Computed values

HSE06 gives Sr3In2As4 (C2/m) an energy of formation of -0.94 eV per atom. PET-OMat-S (machine-learned potential) predicts that CaAuPdGe2 (I-4m2, No. 119) has an energy of formation of -0.57 eV per atom. LDA predicts that Co4Al3Si (P4/mmm, No. 123) (remark: doubtful: it includes the strain energy of another functional's geometry) has an energy of formation of -0.69 eV per atom. MACE-MPA-0 (machine-learned potential) predicts that Hf2Ga (I4/mcm, No. 140) has an energy of formation of -0.42 eV per atom. r²SCAN predicts that Zr4TiGa (P4/mmm, No. 123) has an energy of formation of -0.15 eV per atom. PBEsol predicts that ordered AlTa0.5Nb0.5O4 (Immm, No. 71) has an energy of formation of -2.89 eV per atom. PBEsol predicts that BaSrCaWO6 (I-4, No. 82) has an energy of formation of -2.91 eV per atom. HSE06 predicts that Ga4PN2Sb (Pm, No. 6) has an energy of formation of -0.15 eV per atom. optB88-vdW predicts that SrCuAs (P6_3/mmc, No. 194) has an energy of formation of -0.87 eV per atom. r²SCAN+SOC predicts that V2PdSi2 (Immm, No. 71) has an energy of formation of -0.43 eV per atom. PBEsol predicts that ordered Ti0.5Zr0.5O2 (Pmc2_1, No. 26) has an energy of formation of -3.21 eV per atom. As measured, ZrTiO4 (Pbcn) has a formation enthalpy of -2024.1 kJ/mol, or -3.4964 eV/atom (298 K). PET-MAD-S 1.6 (machine-learned potential) gives Mg3Zn3S2Te4 (Cm, No. 8) an energy of formation of -0.95 eV per atom. r²SCAN predicts that ScTiV2P2 (I4mm, No. 107) has an energy of formation of -1.17 eV per atom. RPA@r²SCAN predicts that SrLiO2 (P4/mmm) has an energy of formation of -2.08 eV per atom. MACE-MPA-0 (machine-learned potential) gives RbKNaSb (F-43m) an energy of formation of -0.38 eV per atom. HSE06 predicts that AgHg2ScSe3S (Cm, No. 8) has an energy of formation of -0.74 eV per atom.